hydrogen-covered AlN(000-1), neutral As atom on N's site, H on three of every four top atoms, 1.00 nm² cell | r²SCAN+rVV10 (remark: includes a rearrangement of the surface) | mean length of the As atom's bonds to the host (in the top atomic layer (a covered site)): 2.49 Å | mean length of the As atom's bonds to the host (in the top atomic layer (a threefold site)): 2.38 Å | mean length of the As atom's bonds to the host (in the third atomic layer): 2.27 Å | mean length of the As atom's bonds to the host (in the fifth atomic layer): 2.27 Å